Calculated properties

Q: What does r2SCAN+rVV10 give for Ru_6 on NH-terminated TiN(111), NH filling every site of the next N layer (lowest form found, unreacted with the surface) (remark: this method missed its lab check; the intact adatom is only metastable; rests on an intact structure that is metastable against reacting with the surface; an idealized termination)?
A: The average adatom–adatom binding energy per atom of the cluster, isolated-adatom reference (positive = attractive) is 0.95 eV and the reaction energy for cluster(N) → cluster(N−1) + isolated adatom, all adsorbed is 1.77 eV.

Task: estimate the r2SCAN-D4/SMD//B3LYP-D4 result for the aqueous oxidation of the Si-H bond of SiH3-H by H2O2 with F⁻ (3 further explicit waters, etchant at 1 mol/L, its parts already together, multistep oxidation) (remark: this method missed its lab check; the change with temperature is unreliable).
Answer: base-10 logarithm of the per-bond Eyring rate in s⁻¹ at 80 °C and a pre-associated etchant concentration of 1 mol L⁻¹ 0.3

Task: estimate the TASK on r2SCAN geometries result for Zn2SnO4 (P4122) doped with 1.5×10^21 cm^-3 Al on Zn sites (6.25% substitution) (periodic array of neutral dopants, site beside 6 O, at the undoped r2SCAN lattice, site symmetry 2, no spin-orbit coupling) (remark: not checked against measurements).
Answer: energy shift of the top of the valence band on doping, with the cores of the host atoms lined up -0.092 eV, spectral weight retained by the valence band edge 88 %, percentage contribution of aluminum to the valence band maximum (VBM) 0.0 %, dopant-induced CB edge shift (host-core reference) -0.125 eV, band-unfolding weight of the CBM state 99 % and projection of the CBM state onto Al 0.8 %

Task: estimate the optB88-vdW//rev-vdW-DF2 result for CH3OH* → CH3O* + H* on Mo(110) already carrying 5.3 × 10¹⁴ Cl adatoms/cm² (1.12 nm² cell) (remark: not checked against measurements).
Answer: ΔE_r (each adsorbed species calculated separately) -1.15 eV

Q: What does r2SCAN meta-GGA give for vacancy-mediated Mg diffusion in cubic rhodium aluminide (Pm-3m, No. 221) (on Al's site, paired with a vacancy of Al, rich limits set by the pure elements or spontaneous vacancies, ignoring other compounds) (remark: this method missed its lab check; diffusion in real samples may be far faster)?
A: The activation energy of diffusion with equilibrium vacancies, Rh-rich is 2.29 eV and the activation energy of diffusion with equilibrium vacancies, Al-rich is 4.07 eV.

Task: estimate the r2SCAN+rVV10 with HSE06 band edges result for Be incorporated on the Mo sublattice in 3R-molybdenum disulfide (R3m, No. 160) (in the growth that favours it most, with chemical potentials relative to the elements of -2.47 eV for Be and -2.97 eV for Mo) (remark: a lower state may be missing; not checked against measurements).
Answer: E_f(q = -1, E_F = E_VBM) 4.73 eV, E_f(q = -2, E_F = E_VBM) 5.66 eV and formation energy for E_F in the middle of the band gap 4.01 eV

Q: What does optB88-vdW//rev-vdW-DF2 give for Mo(CH3NCH2) on Si-precovered (17.7 nm⁻²), Si-terminated Mo3Si(110) (1.35 nm² cell) (remark: the same calculation in rev-vdW-DF2 missed its lab check on clean surfaces; the surface itself rearranges; the search may have missed a lower arrangement of the layer)?
A: The E_form using solid Mo and CH4, NH3 and H2 gases as references is 1.43 eV and the change in adsorption energy relative to the clean surface (positive = weaker binding) is -0.69 eV.

Q: What does RPBE at r2SCAN's lattice give for H in an interstitial position in cubic zinc sulfide (charge +1, C3v symmetry, local vibrational mode: the highest of 4 found about its light atoms, mainly a stretch of S-H)?
A: The harmonic wavenumber for a supercell of 64 lattice sites with single-k-point sampling is 2604 cm^-1.

Q: What does HSE06 hybrid DFT give for an O vacancy with added 2 H near the interface of orthorhombic Hf0.5Zr0.5O2(100) on amorphous Al2O3 (0.0 Å into the amorphous Al2O3 from interface 1) (remark: one site in one model; the passivant doesn't stay bonded at the defect; its depth differs with its charge)?
A: The total spin magnetization in charge state +4 is 0.00 μB.

Task: estimate the HSE06 ΔSCF on r2SCAN+rVV10 geometries result for a surface Si atom (bonded to 3 Ge, and to Al of the adsorbate; level with the adsorbate-free surface's top heavy atom) beside the adsorbed product of the step Si-H* + AlMe3 → Si-AlMe2* + CH4 on H-terminated Si0.5Ge0.5(100)-(2×1) (one H per dimer atom) (coverage 0.82 per nm²) (remark: its lab check passed, but had no case like this; one random arrangement of the alloy; the product may have lower forms).
Answer: Si 2p3/2 core-level binding energy (CLBE, from the surface's pre-adsorption vacuum level, aligned to one measured peak) 103.75 eV and Si 2p3/2 BE shift from the substrate signal -0.26 eV

Q: What does rev-vdW-DF2 give for an ordered monolayer of the alcohol C18H38O (R-OH → RO* + H*, R = octadecyl, H* on a surface anion) on clean rutile TiO2 (110) surface (3.49 molecules per nm², 2 per cell) (remark: this kind of calculation missed its lab check; sensitive to the slab's thickness; protons moved, so the layer isn't quite the equation's product)?
A: The ML thickness (top atom of uncoated substrate to top atom of film, leaving out H) is 14.7 Å.

Task: estimate the rev-vdW-DF2//r2SCAN+rVV10 result for the reaction Zr(Me2amd)3* + F* → Zr vacancy + ZrF(Me2amd)3(g) (Me2amd = N,N'-dimethylacetamidinate) at a top Zr atom (originally bonded to 6 F; already out on the surface, 6.4 Å from its lattice site) on fluorinated monoclinic ZrO2(-111), with 18.0 F per nm² (in a rebuilt form of the surface, 1.33 nm² cell) (remark: not checked against measurements; the surface has many rebuilt forms, and lower ones may exist; the surface is metastable, as it has a lower form).
Answer: E_des(etch product) 3.26 eV

Task: estimate the r2SCAN meta-GGA result for C at an interstitial site near the interface between (001)-oriented silicon and its SiO2 overlayer in model 2 (1.3 Å into the Si from interface 1, bonded to 3 Si at charge +1, bonded to 3 Si at charge -2, Fermi level at the VBM of Si, against graphite) (remark: one site in one model; not checked against measurements).
Answer: ΔH_f (q = 0) 2.08 eV and ΔH_f (q = -1) 3.14 eV

Q: What does r2SCAN+rVV10 give for a slab model of the orthorhombic Pca21 Hf0.5Zr0.5O2 (001) surface (free-standing, 6 cation layers) (polar axis c, Hf and Zr in alternate planes, 1×2 cell, with 2 × (OH⁻ added on the positive face and H⁺ added on the negative face), doped with 1 Ce for Hf per 53 Å² cell, dopants in the outermost cation layer at the polarization's positive face) (remark: this method missed its lab check)?
A: The E(Ce at site) − E(Ce at mid-film), negative if favorable is -0.808 eV per Ce.

Q: What does RPBE at r2SCAN's lattice give for the F-Sc pair (F_i–Sc_Si) in 4H-silicon carbide (P63mc, No. 186) (4H polytype, charge -2, Cs symmetry, local vibrational mode: the 3rd highest of 4, mostly of atoms other than the defect's F, in a phonon gap) (remark: its lab check passed, but had no case like this)?
A: The harmonic wavenumber ν̃ is 655 cm^-1.

Q: What does r2SCAN molecular dynamics give for the recoil ejection of Sn from the surface of bare rutile SnO2(110) (kick along the outward normal to the Sn atom, which has 5 Sn-O bonds to the surface and lies 1.59 Å below the highest atom, 1.29 nm² cell at 0 K) (remark: not checked against measurements)?
A: The residual outward E_k of escaped Sn (est., E_recoil = 16.08 eV) is 0.71 eV and the residual outward E_k of escaped Sn (est., E_recoil = 21.16 eV) is 5.79 eV.

Q: What does r2SCAN+rVV10 give for the reaction In-O + HBr → In-Br + H-O of one molecule with one In-O bond in In2O3 with an amorphous structure (at one 2.23 Å bond picked as typical, with the attacked In bonded to 6 O, and the leaving O to 4 In at angles of 101°, 103° and 114° to the bond) (remark: a learned potential made the glass; other bonds change too; the molecule falls apart with no barrier; the attacked bond doesn't fully break; the gap nearly closes, so one determinant may be unreliable)?
A: The zero-point energy correction to the reaction energy (relative to the free gas and the empty glass) is 0.17 eV.

Q: What does transition-state theory on ωB97M-V//r2SCAN+rVV10 give for the ligand transfer F* + ZrCl4 → Cl* + ZrFCl3, which hands Cl to a top Si atom (originally bonded to 3 O and 1 F) on α-cristobalite SiO2(101) with 4.9 F per nm² (1.63 nm² cell) (remark: r2SCAN+rVV10 missed its lab check on barriers; a higher saddle may lie on the way)?
A: The lg(r/s⁻¹) per free surface site at 150 °C, starting from the gas at a pressure of 1 Torr is -6.1, the lg(r/s⁻¹) per free surface site at 250 °C, starting from the gas at a pressure of 1 Torr is -4.9, the lg(r/s⁻¹) per free surface site at 350 °C, starting from the gas at a pressure of 1 Torr is -4.1, the log10 of the rate constant (s⁻¹) from the adsorbed state at 150 °C is 0.3, the log10 of the rate constant (s⁻¹) from the adsorbed state at 250 °C is 2.5 and the log10 of the rate constant (s⁻¹) from the adsorbed state at 350 °C is 3.9.

Q: What does PBEsol on HSE06 geometries give for Mn incorporated on the Hf sublattice in tetragonal hafnium silicate (I41/amd, No. 141) (charge +1, spin 2, about Cs symmetry, nucleus: Mn with 6 O at 1.89 to 2.10 Å, part of the defect and with the most spin) (remark: the ground state is unsure)?
A: The local spin population from Voronoi analysis is 2.813 electrons.

Q: What does HISS give for interstitial H next to interstitial O in β-Ga2O3 (C2/m) (net spin 1 μB at charge 0 and 0 μB at charge -1, in a metastable form at charge -1) (remark: one charge is never the lowest (negative U); the host also self-traps holes; such values missed their lab check)?
A: The FWHM at 0 K of the luminescence from hole capture by a centre of charge -1 is 0.54 eV.

Q: What does DD-PBE0 give for O at an interstitial site in amorphous In-Zn oxide (In:Zn = 1:2 at. ratio) (at a site where it rests at charge 0 as a peroxide ion, with O bonded to In at 2.18 Å, In at 2.23 Å, In at 2.32 Å, and O bonded to Zn at 2.02 Å, Zn at 2.05 Å, Zn at 2.27 Å) (remark: a learned potential made the glass; not checked against measurements, and a related check on crystals missed; a single hole may be bound too weakly; one site in one model; a lower form exists; includes a lasting rearrangement of the glass; a lower form of another sort isn't counted)?
A: The transition level ε(1-/2-) measured down from the CBM is 1.42 eV and the transition level ε(1-/2-) measured from the VBM is 1.19 eV.

Task: estimate the HSE06 on r2SCAN geometries result for cubic indium arsenide (F-43m, No. 216) (in shear on (001) along [100], other stresses relaxed) (remark: the same calculation in r2SCAN missed its lab check).
Answer: ideal shear strength (estimated at the r2SCAN peak strain) 8.95 GPa

Q: What does HISS give for O vacancy with added S near the amorphous HfO2/amorphous InGaZnO4 interface (0.8 Å into the amorphous InGaZnO4 from interface 1) (remark: one site in one model; a nearby site is lower; a lower state of another sort isn't counted; includes a wider rearrangement of the stack; a lower structure may be missing; the passivant doesn't stay bonded at the defect; an unsure charge correction; not checked against measurements)?
A: The ΔE_pass vs. orthorhombic S8 (exothermic < 0), E_F at midgap of a-InGaZnO4 is -3.02 eV and the passivation energy by reaction with H2S and release of H2, negative if exothermic, Fermi level at midgap of amorphous InGaZnO4 is -2.52 eV.

Task: estimate the HSE06 hybrid DFT result for the vacancy-C pair (V_N–C_N) in sinoite (disilicon dinitride oxide) (in its lowest form at each charge) (remark: the pair may not be bound; not checked against measurements).
Answer: transition level ε(1-/2-) measured from the VBM 4.43 eV, pressure coefficient of ε(-1/-2) − E_V 31 meV/GPa and d[E_C − ε(-1/-2)]/dP 27 meV/GPa

Q: What does HSE06 hybrid DFT give for P_Si in the vicinity of the Si3N4/Si(001) interface (1.2 Å into the Si from interface 1) (remark: one site in one model; shallow levels aren't counted)?
A: The stable charge state throughout the Si band gap is 1 e.

Q: What does rev-vdW-DF2 give for the reaction Ni(dmap)2* → Ni(dmap)* + dmap* on Ni/Si-terminated NiSi(111) precovered with 10.4 O per nm² (1.54 nm² cell, dmap: 1-dimethylamino-2-propoxide) (remark: this method missed its lab check on clean surfaces' barriers; the layer has a lower arrangement that the search missed; the barrier may be far too high, as the path may not begin at the reactant's lowest pose; the surface itself rearranges; counts from the reactant's rearranged layer; the top may be too high, as its layer is in a higher form than the reactant's; may include a further rebuilding of the surface; a lower path may have been missed; any barrier to entering the layer is left out)?
A: The transition-state energy referenced to the vapour-phase reactant is -1.55 eV.

Task: estimate the r2SCAN+rVV10 result for the band of the skeletal bend at N bonded to two C, Ru and Ta (mixed with the skeletal bend at Ta bonded to four N and three Ru; the lower in wavenumber of 2 such; 3 modes per cell) at the reacting site after the step Ta(NMe2)5 → Ta(NMe2)4* + NMe2* on uncovered (0001) face of ruthenium (1.0 nm² cell) (remark: the product may have lower forms).
Answer: contrib. of named motion to band 43 %

Task: estimate the HSE06 on r2SCAN geometries result for an In atom (neighbours O at 2.04, 2.07, 2.14, 2.18 and 2.38 Å; nearest metal Ga at 2.91 Å; 3.25 Å from the defect) at an O vacancy (charge +2; the missing O was bonded to 1 In and 2 Ga; nearest metals Ga at 2.1 Å, Ga at 2.4 Å, Ga at 2.8 Å, In at 3.2 Å and Ga at 3.4 Å) in amorphous In-Ga-O with In:Ga = 1:2 (remark: such values missed their lab check, which had only other elements; a learned potential made the glass; includes a lasting rearrangement of the glass).
Answer: ¹¹⁵In quadrupolar coupling constant C_Q 450 MHz and asymmetry parameter of the nuclear quadrupole interaction 0.63

Q: What does r2SCAN meta-GGA give for a Ga atom (bonded to 5 O at 1.85 to 2.06 Å) in amorphous In-Ga oxide (In:Ga = 2:1) (defect-free, quenched sample 4) (remark: such values missed their lab check; a learned potential made the glass)?
A: The ⁷¹Ga quadrupole coupling constant (C_Q) is -9.4 MHz and the asymmetry parameter of the nuclear quadrupole interaction is 0.69.

Q: What does HSE06 on r2SCAN geometries give for substitutional Cd on the Al site at the Al-core 30° Shockley partial in cubic aluminum phosphide (F-43m, No. 216) (Burgers vector 1/6⟨112⟩, line along ⟨110⟩, glide plane (111), core structure: glide set, with its core atoms paired along the line, one defect per 15.5 Å of line) (remark: not checked against measurements)?
A: The most stable charge state at the dislocation core with the Fermi level 55% of the way up the gap is 1 e, the most stable charge state in the bulk with the Fermi level 55% of the way up the gap is -1 e and the charge transition level ε(0/-1) in the bulk, relative to the VBM is 0.32 eV.

Task: estimate the HSE06 on r2SCAN geometries result for an O atom (bonded to 4 Zn; 3.99 Å from the defect) at interstitial H (charge +1; as a hydroxyl; nearest metals Zn at 2.3 Å, Zn at 2.3 Å, Zn at 2.4 Å, Zn at 2.6 Å and Zn at 2.9 Å) in amorphous Ga-Zn oxide (Ga:Zn = 1:5) (remark: such values missed their lab check; a learned potential made the glass).
Answer: ¹⁷O C_Q 1.67 MHz

Task: estimate the r2SCAN on HSE06 geometries result for the Ta-Sc pair (Ta_Hf–Sc_Hf) in ferroelectric orthorhombic hafnium oxide (charge +1, spin 1/2, about C1 symmetry, nucleus: O with 3 Hf at 2.04 to 2.15 Å, 2.75 Å from the atom with the most spin) (remark: the electron may be partly the host's own; in a test radical the isotropic part was over 25% off the all-electron value).
Answer: ¹⁷O hyperfine coupling (A_xx + A_yy + A_zz)/3 -5.71 MHz and ¹⁷O dipolar hyperfine coupling T (A∥ = a_iso + 2T) -5.05 MHz